{"compound": "low-density amorphous structure of InGaZnO4 at 4.75 grams per cubic centimetre", "system": "Ga atom (bonded to 4 O; 3.99 Å from the defect) at an O vacancy (charge +2; the missing O was bonded to 1 Ga and 2 Zn; nearest metals Ga at 2.5 Å, Zn at 2.8 Å, Zn at 2.9 Å, In at 3.0 Å and Ga at 3.7 Å)", "method": "r2SCAN", "remark": "such values missed their lab check; a learned potential made the glass", "nuclear quadrupole coupling constant C_Q of ⁷¹Ga [MHz]": 12.1, "η (EFG)": 0.69}